First-principles data

scandium aluminum hydride Sc3AlH (Pm-3m), (100) surface plane
functional: r²SCAN+rVV10
surface energy: 1.42 J m⁻²

MgGa2Se4 (R-3m), (0001) surface
functional: HSE06, with the vacuum from r²SCAN+rVV10
HSE06 ionization potential of the most stable surface: 5.57 eV
depth of the HSE06 conduction band minimum below the vacuum level: 4.20 eV

thallium bismuth oxide TlBiO2 (P2_1/m)
functional: r²SCAN+rVV10
V/N: 21.1 Å^3/atom

impurity atom of carbon in the Al22Ga10In4N36 lattice
functional: VASP (PBE+U)
defect level above the VBM: 1.231 eV
log₁₀ of the hole capture constant cp: -9.26 cm³/s
T_peak (DLTS): 633 K
rate coefficient for radiative electron capture: 0.375 10⁻¹³ cm³/s

zinc sulfide ZnS (P4/nmm)
functional: HSE
calculated direct band gap: 2.94 eV
lab value: ZnS (β, F-43m): band gap = 3.6 eV (0 K)

BaPtGa (P213), (110) surface
functional: r²SCAN+rVV10
surface energy: 0.84 J m⁻²

Po2O3(SO4) (Pmn2_1)
functional: r²SCAN
magnetic moment: 0.00 Bohr magnetons per atom

Gd2MgNi2 intermetallic (P4/mbm)
functional: r²SCAN
V/N: 20.4 Å^3/atom